Calculated properties

| Crystal | Symmetry | Case | Functional | Remark | ⁷³Ge A-tensor principal component with the smallest absolute value [MHz] | Intermediate-magnitude principal value of the ⁷³Ge hyperfine tensor [MHz] | Principal ⁷³Ge HFCC of greatest magnitude [MHz] |
|---|---|---|---|---|---|---|---|
| diamond-cubic Ge | Fd-3m | Sn on Ge's site next to interstitial H, at the measured lattice, charge 0, spin 1/2, about C3v symmetry, nucleus: Ge with 1 H at 1.64 Å, 3 Ge at 2.45 Å and 1 Sn at 2.84 Å, 2.84 Å from the atom with the most spin | HSE06 hybrid DFT | this charge is never the stable one; sensitive to the k-mesh; rough, as it's sensitive to the k-mesh; the isotropic part lacks core polarization | 9.99 | 9.99 | 13.9 |